r2SCAN+rVV10 predicts that the band of the skeletal bend at N bonded to two C and Si (mixed with the motion of the slab's own bonds; the higher in wavenumber of 2 such; one mode per cell) at the reacting site after the step Hf(NEtMe)4 → Hf(NEtMe)3* + NEtMe* on Si(100)-p(2×2) (clean, buckled dimers) (1.2 nm² cell) (remark: not checked against measurements; this method's intensities are noisy on Si and Ge, and weak ones by twofold or more; the product may have lower forms; less sure, as it couples to atoms that were held) has an infrared intensity (per cell, field normal to the surface) of 0.6 km/mol.

r2SCAN+rVV10 predicts that the band of the Si-O stretch of OH bonded to Si (the lower in wavenumber of 2 such; one mode per cell) at the reacting site after the step O-SiH2I* + H2O → O-SiH2(OH)* + HI (earlier: SiH2I2 binds at O-H and loses I as HI) on (101)-oriented alpha-cristobalite SiO$_2$ with 4.9 Q3 Si-OH surface sites per nm² (1.6 nm² cell) (remark: not checked against measurements; the product may have lower forms) has an infrared intensity (per cell, field normal to the surface) of 15 km/mol.

HSE06-D3(BJ) predicts that the band of the scissor of NH2 bonded to Si (one mode per cell) at the reacting site after the step N-H* + SiMe3Cl → N-SiMe2Cl* + CH4 on NH$_2$/NH-terminated β-Si$_3$N$_4$(0001) (6.0 NH$_2$ nm⁻², 6.0 NH nm⁻²) (1.5 nm² cell) (remark: not checked against measurements; the product may have lower forms) has an infrared intensity (per cell, field normal to the surface) of 18 km/mol.